Simulation summary

We ran r²SCAN+rVV10 on HfCl4 adsorbed on a full inhibitor layer of phenol (bound by phenol + OH* → C6H5O* + H2O; 4.1 per nm²), less one molecule per cell, on amorphous SiO2 with 4.1×10¹⁴ OH/cm² (surface cell area 1.45 nm²) (remark: not checked against measurements; one patch of a glass that a learned potential made; the slab has a lower form) and found that its adsorption energy of the intact molecule, negative when bound is -0.63 eV.
We ran RPBE//r²SCAN+rVV10 on H2O adsorbed on a full inhibitor layer of 1-hexyne (bound by BuCCH → C6H9* + ½ H2; 6.3 per nm²) on bare Ru(0001) (1.57 nm² cell) (remark: r2SCAN+rVV10 missed its lab check on layers' densities and losses) and found that its adsorption energy of the intact molecule, negative when bound is 0.11 eV.
We ran rev-vdW-DF2//r²SCAN+rVV10 on HfCl4 adsorbed on bare β-Mo2N(001) (surface cell area 1.44 nm²) (remark: not checked against measurements; its electronic state is in doubt; r2SCAN+rVV10's magnetism here may be an artefact; the slab has a lower form) and found that its adsorption energy of the intact molecule, negative when bound is -3.54 eV.
When H2 adsorbed on hydroxylated monoclinic ZrO2(-111), with 4.5 bridging OH per nm², carrying the product of O-H* + Ru(EtCp)(dmpd) → O-Ru(EtCp)* + Hdmpd (surface cell area 1.33 nm²) is calculated with optB88-vdW//r²SCAN+rVV10 (remark: not checked against measurements; includes a rearrangement of the surface), the adsorption energy of the intact molecule, negative when bound is -0.05 eV.
We ran RPBE//r²SCAN+rVV10 on bis(N,N'-diisopropylacetamidinato)manganese adsorbed on bare Cu(111) surface (surface cell area 1.48 nm²) (remark: not checked against measurements; crowded by its periodic images; the adsorbed molecule has a nearly broken bond) and found that its adsorption energy of the intact molecule, negative when bound is 1.58 eV.
We ran ωB97M-V//r²SCAN+rVV10 on H2 adsorbed on β-Si3N4(0001) with 6.0 OH and 6.0 NH per nm², carrying the product of Ru(chd)(CO)3 → Ru(chd)(CO)2* + CO (surface cell area 1.50 nm²) (remark: not checked against measurements; the reference surface relaxed to a lower form; the slab has a lower form) and found that its adsorption energy of the intact molecule, negative when bound is -0.09 eV.
When bis(1-dimethylamino-2-propoxo)copper adsorbed on a full inhibitor layer of aniline (bound by aniline → C6H6N* + ½ H2; 4.5 per nm²), less one molecule per cell, on bare TiN(100) (1.78 nm² cell) is calculated with optB88-vdW//r²SCAN+rVV10 (remark: not checked against measurements; its electronic state is in doubt), the adsorption energy of the intact molecule, negative when bound is -1.10 eV.
We ran r²SCAN+rVV10 on (cyclopentadienyl)tris(dimethylamido)hafnium adsorbed on a full inhibitor layer of butanethiol (bound by BuSH → C4H9S* + ½ H2; 6.1 per nm²) on bare W(110) surface (surface cell area 1.48 nm²) (remark: not checked against measurements) and found that its adsorption energy of the intact molecule, negative when bound is -0.54 eV.
When tris(methylcyclopentadienyl)yttrium adsorbed on a full inhibitor layer of butanethiol (bound by BuSH + OH* → C4H9S* + H2O; 3.3 per nm²), less one molecule per cell, on amorphous HfO2 with 6.7×10¹⁴ OH/cm² (surface cell area 1.19 nm²) is calculated with rev-vdW-DF2//r²SCAN+rVV10 (remark: not checked against measurements; one patch of a glass that a learned potential made), the adsorption energy of the intact molecule, negative when bound is -1.20 eV.
When tetrakis(dimethylamido)hafnium adsorbed on a full inhibitor layer of (dimethylamino)trimethylsilane (bound by SiMe3(NMe2) + H* → SiC3H9* + C2H7N; 3.3 per nm²) on Si0.5Ge0.5(100) whose mixed Si-Ge dimers bear OH on Si and H on Ge, on alternating sides of the row (surface cell area 1.22 nm²) is calculated with optB88-vdW//r²SCAN+rVV10 (remark: not checked against measurements; one random arrangement of the alloy), the adsorption energy of the intact molecule, negative when bound is -0.82 eV.
When H2 adsorbed on a full inhibitor layer of iodoethane (bound by EtI → C2H5* + I*; 2.6 per nm²) on bare Mo(110) (1.54 nm² cell) is calculated with RPBE//r²SCAN+rVV10 (remark: r2SCAN+rVV10 missed its lab check on layers' densities and losses), the adsorption energy of the intact molecule, negative when bound is 0.02 eV.
When tricarbonyl(2,3-dimethylbutadiene)ruthenium adsorbed on amorphous Al2O3 with no terminating surface groups (surface cell area 1.11 nm²) is calculated with r²SCAN+rVV10 (remark: one patch of a glass that a learned potential made), the adsorption energy of the intact molecule, negative when bound is -1.24 eV.
We ran r²SCAN+rVV10 on MoCl5 adsorbed on a full inhibitor layer of butylphosphonic acid (bound by BuPO3H2 + OH* → PC4H10O3* + H2O; 3.4 per nm²), less one molecule per cell, on amorphous MoO3 with an OH density of 4.1 nm⁻², as a model of native Mo oxide (surface cell area 1.46 nm²) (remark: not checked against measurements; includes a rearrangement of the surface; one patch of a glass that a learned potential made; the reference layer relaxed to a lower form) and found that its adsorption energy of the intact molecule, negative when bound is -1.06 eV.
We ran optB88-vdW//r²SCAN+rVV10 on (cyclopentadienyl)tris(dimethylamido)hafnium adsorbed on OH-functionalized 4H-SiC(0001) with one group on each top-layer Si atom (surface cell area 0.98 nm²) (remark: not checked against measurements; on the hexagonally stacked one of this polytype's two terraces) and found that its adsorption energy of the intact molecule, negative when bound is -0.98 eV.
We ran optB88-vdW//r²SCAN+rVV10 on H2 adsorbed on Cu2O(100) with 5.6 bridging OH per nm² (a model of copper's native oxide), carrying the product of O-H* + Mo(NMe2)4 → O-Mo(NMe2)3* + HNMe2 (surface cell area 1.43 nm²) (remark: not checked against measurements) and found that its adsorption energy of the intact molecule, negative when bound is -0.04 eV.
We ran HSE06-D3(BJ)//r²SCAN+rVV10 on MoO2Cl2 adsorbed on a full inhibitor layer of butylphosphonic acid (bound by BuPO3H2 → PC4H10O3* + H*; 2.8 per nm²) on wurtzite CoO(0001) with 5.7 bridging OH per nm² (a model of cobalt's native oxide) (1.40 nm² cell) (remark: not checked against measurements; includes a rearrangement of the surface) and found that its adsorption energy of the intact molecule, negative when bound is -1.28 eV.
We ran rev-vdW-DF2//r²SCAN+rVV10 on tricarbonyl(trimethylenemethane)ruthenium adsorbed on a full inhibitor layer of (dimethylamino)trimethylsilane (bound by SiMe3(NMe2) → SiC5H14N* + ½ H2; 2.0 per nm²) on bare Rh(111) surface (surface cell area 0.99 nm²) (remark: not checked against measurements; its electronic state is in doubt; r2SCAN+rVV10's magnetism here may be an artefact) and found that its adsorption energy of the intact molecule, negative when bound is -0.66 eV.
We ran HSE06-D3(BJ)//r²SCAN+rVV10 on bis(ethylcyclopentadienyl)ruthenium adsorbed on a full inhibitor layer of (dimethylamino)trimethylsilane (bound by SiMe3(NMe2) + H* → SiC3H9* + C2H7N; 2.5 per nm²) on amorphous Si2N2O with 1.7 NH2, 3.4 OH and 3.4 NH per nm² (1.18 nm² cell) (remark: not checked against measurements; one patch of a glass that a learned potential made; the slab has a lower form) and found that its adsorption energy of the intact molecule, negative when bound is -0.71 eV.